First-principles data

With rVV10, we obtain for 1T-silicon ditelluride (remark: doubtful) a density of states N(E) averaged over approximately EF ± 0.2 eV of 0.525 states/eV per atom.
Calculations on Re4S4Te3Se (space group R3m) (+0.5% biaxial strain in the (0001) plane) with DFT (r2SCAN) yield an elastic strain energy of 0.586 meV per atom and a mean in-plane stress σ∥ (positive = tensile) of 0.885 GPa.
With PET-OMat-S (machine-learned potential), we obtain for monoclinic CaSb2 (calcium diantimonide) (space group P21/m) a highest Γ-point phonon frequency of the simulation cell of 177.5 1/cm.
Calculations on cubic AgLi4Y (space group F-43m) with WC yield a calculated energy gap of 0.00 eV.
With DFT-PBEsol, we obtain for tetragonal AuPd2V (space group P4/mmm) a cell length a of 2.746 Å, a unit-cell parameter c of 7.798 Å, a mass per unit volume of 13.02 g cm⁻³ and an average nearest-neighbour interatomic distance of 2.659 Å.
With DFT-PBEsol, we obtain for monoclinic ordered Mg0.5Zn0.5BeSe0.5S1.5 (space group Cm) a bulk modulus K of 76 GPa.
With DFT (LDA), we obtain for rhombohedral V2WC2 (space group R-3m) a density of states N(E) averaged over approximately EF ± 0.2 eV of 0.712 states/eV per atom.
Calculations on tetragonal CdK2SiSe4 (space group I-42m) with PET-OMAD-S (machine-learned potential) yield a lowest optical phonon frequency at Γ (imaginary shown as negative) of 59.30 1/cm.
With LMBJ, we obtain for orthorhombic ordered Rb0.5K0.5NaSe0.5S0.5 (space group Imm2) (remark: doubtful) a reciprocal of the direction-averaged inverse hole effective mass of 2.030 m₀.
Calculations on orthorhombic ordered BaPdTe0.75Se0.25 (space group Imm2) with DFT (r2SCAN) yield a highest Γ-point phonon frequency of the simulation cell of 159.8 1/cm and an energy relative to the composition-weighted average of BaPdTe and BaPdSe in their P63/mmc forms of 7.038 meV per atom.
Calculations on orthorhombic ordered In0.8Ga0.2Sb (space group Imm2) ((001) plane strained biaxially by +2.4%) with PET-OMAD-S (machine-learned potential) (remark: without LO-TO splitting) yield a highest Γ-point phonon frequency of 192 1/cm.
Calculations on hexagonal HfSeTe (space group P63mc) with DFT (LDA) yield a density of states N(E) averaged over approximately EF ± 0.2 eV of 0.217 states/eV per atom.